DFT results

C₁₂H₂₃Al₂NO [No. 2] was studied in r²SCAN+rVV10 shifted to the HSE06 gap, where its refractive index at long wavelengths equals 1.65, its electronic permittivity equals 2.72, its refractive index at 589 nm equals 1.68, its birefringence at long wavelengths equals 0.174, its birefringence at 589 nm equals 0.197 and its Abbe number equals 33.
Within r²SCAN, ScCoGa₂ [No. 63] is found to have a mean interband ε2 from 800 to 2500 nm of 28.
Within r²SCAN, MgTaN₂ [No. 141] is found to have an absorption of a small sphere in water (400 to 700 nm) of 31 μm²/μm³ and an absorption of a small sphere in water (700 to 1350 nm) of 3.4 μm²/μm³.
Within r²SCAN, Pb₃UO₆ [No. 62] is found to have an electron mass (along b) of 7.3 m_e, an electron mass (along c) of 13 m_e and an electron mass (along a) of 28 m_e.